Task: estimate the VASP (PBE) result for Si-face 3C-SiC(111) terminated with 2/3 ML CN and 1/3 ML Br.
Answer: grafting energy (ΔE_graft) 0.241 eV per site, depth of the valence band maximum below the vacuum level 9.16 eV and electron affinity (EA) 7.81 eV

Task: estimate the DFT code and PySCF (periodic CASCI) result for Mn⁴⁺ in K₂GeF₆ compressed to 8 GPa.
Answer: ²E level 1.813 eV, Stokes shift of the ⁴T_2 emission 0.405 eV and emission photon energy 1.813 eV